Crystal, Symmetry, Method, Result
InGaO3 (indium gallium oxide), R3c, DFT-LDA, mass density 7.186 g/cm³; average nearest-neighbor distance 1.964 Å; unit-cell edge length a 5.221 Å; c 13.66 Å; average of the 6 shortest interatomic distances from the In site 2.167 Å
V6FeGe, Pm-3, GGA-PBE, mass density 6.882 g/cm³; average nearest-neighbor distance 2.378 Å; unit-cell edge length a 4.714 Å; average of the 12 shortest interatomic distances from the Fe site 2.621 Å
Al2InN3 (aluminum indium nitride), C2/m, GGA-PBEsol, mass density 5.920 g/cm³; average nearest-neighbor distance 2.076 Å; unit-cell edge length a 15.70 Å; unit-cell edge length b 3.009 Å; c 5.306 Å; conventional unit cell angle β 109.3 deg
BAlNAs, Pmc21, GGA-PBEsol, mass density 4.248 g/cm³; average nearest-neighbor distance 1.802 Å; unit-cell edge length a 3.329 Å; unit-cell edge length b 5.889 Å; c 5.053 Å; average of the 2 shortest interatomic distances from the As site 2.140 Å